Computed values

Crystal, Method, Result
CH3NC adsorbed on Ni(111), rev-vdW-DF2, shortest bond from adsorbate C to surface Ni 1.91 Å; longest C-N bond length within the adsorbate 1.43 Å; C-H bond length within the adsorbate 1.10 Å
CH3CH(O)CH2NC adsorbed on Ni-terminated δ-Ni2Si(100) (axes b < a < c), rev-vdW-DF2, shortest bond from adsorbate C to surface Ni 1.79 Å; shortest bond from adsorbate N to surface Ni 1.97 Å; shortest bond from adsorbate O to surface Si 1.72 Å; longest C-N bond length within the adsorbate 1.46 Å; longest C-C bond length within the adsorbate 1.54 Å; C-O bond length within the adsorbate 1.44 Å
CH3C(CH)NCHCHNC(CH3)CH3/NiAl(110) with mixed Al/Ni termination, rev-vdW-DF2, shortest bond from adsorbate C to surface Ni 2.00 Å; shortest bond from adsorbate C to surface Al 2.13 Å; shortest bond from adsorbate N to surface Al 1.88 Å; longest C-C bond length within the adsorbate 1.50 Å; longest C-N bond length within the adsorbate 1.45 Å